Calculated properties

According to r²SCAN+rVV10, W3MoTe8 [P-6m2] has a 5p orbital population per Te atom (occupied states) of 4.1 and a centroid of the occupied Te 5p PDOS (E_VBM = 0) of -3.25 eV. According to r²SCAN+U, FrCoPO₄ [Pna2₁, orthorhombic] has a mean Bader effective charge Q_B of Fr of 0.91 e, a mean Bader effective charge Q_B of Co of 1.43 e, a mean Bader effective charge Q_B of P of 3.88 e and a mean Bader effective charge Q_B of O of -1.56 e. According to r²SCAN+rVV10, Mg(H₂PO₂)₂·6H₂O [P4₂/nmc, tetragonal] has a mean Bader effective charge Q_B of Mg of 1.79 e, a mean Bader effective charge Q_B of H of 0.34 e, a mean Bader effective charge Q_B of P of 3.43 e and a mean Bader effective charge Q_B of O of -1.41 e. At the r²SCAN level, Pd₅Te [C2/m, monoclinic] shows a second-order elastic constant C46 of 21.0 GPa.